We ran revTPSS on a neutral Te-on-Pb antisite in rock-salt PbTe in Fm-3m (32-atom cell, Te-rich) (remark: doubtful: it includes the strain energy of another functional's geometry) and found that its energy of formation is 1.04 eV.
When MgCdZnO3 in Imm2 is calculated with PBEsol, the a is 3.331 Å, the b is 3.341 Å and the unit-cell edge length c is 14.22 Å.
When a (001)-oriented fcc La surface (10.3 Å thick film) is calculated with PBEsol, the surface energy γ is 0.86 J/m².
We ran PBEsol+D3(BJ) on a sheet of BiSbTe₃ in #160 (number of layers: 3) and found that its E_vac − E_VBM is 4.65 eV.